tetragonal Au5AgBa8 [I-4, tetragonal] / r2SCAN meta-GGA / volume per atom 37.2 Å3/atom
monoclinic SrK3F7 [Cm, monoclinic] / r2SCAN meta-GGA / volume per atom 19.6 Å3/atom
YMgPd2In4 [Amm2] / r2SCAN meta-GGA / volume per atom 21.4 Å3/atom
rhombohedral AgBrCl2 [R-3m, rhombohedral] / r2SCAN+rVV10 / volume per atom 26.6 Å3/atom